First-principles data

Formula	Case	Theory	Remark	Barrier for the same area of wall without the defect [eV]
180° domain wall on (010) in ferroelectric orthorhombic Pca2_1 ZrO2 with N substituted for O at the wall	Pbca-like wall, tetragonal mode reversed, polar layers in registry, charge state -1, defect at (0.25, 0.75, 0.25) in the nonpolar parent cell, 3-fold coordinated O site, one defect per 54 Å² of wall, wall motion with O passing through the cation plane	r2SCAN on r2SCAN+rVV10 geometries	not checked against measurements	0.688
180° domain wall on (010) in ferroelectric orthorhombic Pca2_1 Hf0.5Zr0.5O2 with Gd substituted for Hf at the wall	same tetragonal pattern in both domains, no polar-layer offset, cation species alternating by plane along [001], defect charge -1, site (0, 0, 0) of the nonpolar parent cell, wall area per defect 53 Å², wall moving by the shift-inside path (O stays within its cation tetrahedron)	HSE06 on r2SCAN+rVV10 geometries	not checked against measurements	0.145
a proton bound to O at the 180° domain wall on (10-10) in wurtzite ZnO	the zigzag inversion boundary IDB*, charge +1, one defect per 101 Å² of wall, wall moving held flat	r2SCAN+rVV10	not checked against measurements	1.500
180° domain wall on (010) in ferroelectric orthorhombic Pca2_1 Hf0.5Zr0.5O2 with Al substituted for Hf at the wall	with the tetragonal pattern kept and the polar layers in register, cations ordered in planes that alternate along c, at +1% biaxial strain across the polar axis, charge -1, defect at (0, 0, 0) of the non-polar parent's cell, one defect per 53 Å² of wall, wall moving with oxygen staying in its cation tetrahedron	HSE06 on r2SCAN+rVV10 geometries	not checked against measurements	0.206